Experimentally, unstrained ZnS (wurtzite, P63mc) has a hole mass of 0.6 m_e. Calculations on 8H-zinc monosulfide (+2% biaxial strain in (0001), no Poisson relaxation) with GGA-PBEsol yield a hole effective mass m$_h$* harmonically averaged over directions of 0.358 m_e, a ΔE vs. the undeformed cell of 8.019 meV/atom and an average in-plane normal stress (+ tensile, − compressive) of 3.454 GPa.

Calculations on monoclinic Ba$_2$BiTaO$_6$ with GGA-PBE (remark: doubtful) yield a hole effective mass m$_h$* harmonically averaged over directions of 0.424 m_e.